Calculated properties

RPBE predicts that Co diffusion along the Σ5 (210)[001] symmetric tilt grain boundary in fcc Cu (remark: the same calculation in r2SCAN missed its lab check) has a vacancy-mediated migration barrier of substitutional Co on Cu sites along [001], as an Co–vacancy pair of 0.33 eV, a vacancy-mediated migration barrier of substitutional Co on Cu sites along [1-20], as an Co–vacancy pair of 0.33 eV, a migration energy of the Co interstitial or interstitialcy along [001] of 0.51 eV and a migration energy of the Co interstitial or interstitialcy along [1-20] of 0.75 eV.